1. BaPCl [#9]: r²SCAN shortest distance from Cl to its first shell of neighbours 2.249 Å, longest distance from Cl to its first shell of neighbours 2.249 Å